Calculated properties

Fr₂NaFeCl₆ (space group Fm3̄m), neutral Fe self-interstitial, 30-atom host supercell by B3LYP -> calculated energy gap between occupied and unoccupied states 0.000 eV, net spin magnetic moment per cell 17 μB, largest single-site spin moment (m_max) 3.906 μB
CsCaI3 (space group Cmcm), Se substituting for I (5-fold site), 1 in 18 by DD-RSH-CAM -> calculated energy gap between occupied and unoccupied states 3.332 eV, net spin magnetic moment per cell 1 μB, largest single-site spin moment (m_max) 0.546 μB
Mg₃Al₂Pb₁₀S₁₅ (space group Cm), far configuration by HSE06 (remark: doubtful) -> calculated energy gap between occupied and unoccupied states 0.255 eV
CaMgGa₂ (space group Fm3̄m), Mg-site Mn, 1/8 substitution by PBEsol (remark: doubtful: the moment doesn't fit the electron count, so bands are partly filled on this k-mesh) -> calculated energy gap between occupied and unoccupied states 0.000 eV